DFT results

With r²SCAN+U, we obtain for FeAs3O9 [Cc] a field gradient Vzz (Fe) of 1.14 ×10²¹ V/m² and a field gradient's asymmetry (Fe) of 0.54.
Calculations on TiGa2 [I4_1/amd] with r2SCAN meta-GGA yield an absorption of a small sphere in water (400 to 700 nm) of 12 μm²/μm³ and an absorption of a small sphere in water (700 to 1350 nm) of 4.9 μm²/μm³.
With r2SCAN meta-GGA, we obtain for Pt3Ag2 [R-3m] a volume of 15.9 Å³/atom.
With r2SCAN meta-GGA, we obtain for Sc3Mo2Si3 [P6_3/mcm] a mean Bader basin volume (Sc) of 11.9 Å³, a mean Bader basin volume (Mo) of 16.7 Å³ and a mean Bader basin volume (Si) of 21.3 Å³.
With r²SCAN+U+rVV10, we obtain for AgWCl6 [P-1] a nearest neighbours (W–Cl) of 2.33 Å and a nearest neighbours (Ag–Cl) of 2.65 Å.
Calculations on BiPt2Se3 [P-3m1] with r²SCAN+rVV10 yield a states at the Fermi level per eV per atom of its element (Bi 6s) of 0.025, a states at the Fermi level per eV per atom of its element (Bi 6p) of 0.89, a states at the Fermi level per eV per atom of its element (Pt 5d) of 0.26 and a states at the Fermi level per eV per atom of its element (Se 4p) of 0.25.
With r²SCAN+rVV10, we obtain for ordered Cs0.5Rb0.5YbP [P4mm] an electrons per atom (filled shells, Cs 5p) of 5.9, a band centre from the valence band top (filled shells, Cs 5p) of -10.96 eV, an electrons per atom (filled shells, Rb 4p) of 5.9, a band centre from the valence band top (filled shells, Rb 4p) of -13.70 eV, an electrons per atom (filled shells, Yb 5d) of 1.6 and an electrons per atom (filled shells, Yb 4f) of 13.8.
Calculations on Cu2FeTi3(PO4)6 [P1] with r²SCAN+U yield a plasma frequency of 0.15 eV, a rms Fermi velocity of 0.17 ×10⁵ m/s, a resistivity times mean free path of 437 ×10⁻¹⁶ Ω m², a lowest plasma frequency of 0.05 eV, a highest plasma frequency of 0.23 eV and a resistivity times mean free path along best axis of 189 ×10⁻¹⁶ Ω m².
With r2SCAN meta-GGA, we obtain for ordered Zr0.2Ti0.8Rh [P4/mmm] a plasma frequency of 4.13 eV, a rms Fermi velocity of 3.26 ×10⁵ m/s, a resistivity times mean free path of 10.1 ×10⁻¹⁶ Ω m², a lowest plasma frequency of 2.09 eV, a highest plasma frequency of 4.84 eV and a resistivity times mean free path along best axis of 7.42 ×10⁻¹⁶ Ω m².
Calculations on Ti4O [Pmmm] with r2SCAN meta-GGA yield an energy of formation of -1.21 eV/atom.
Calculations on Ca2ScPt3Ge4 [P-4m2] with r2SCAN meta-GGA yield a shear modulus of 29.3 GPa, a Young's modulus of 80.4 GPa, a Poisson ratio of 0.37, a density of 8.50 g/cm³, a hydrostatic bulk modulus of 102 GPa and a universal anisotropy index of 0.33.
With r²SCAN+rVV10, we obtain for C17H13ClCuN2O6 [P-1] a net moment of 0.03 μB/atom.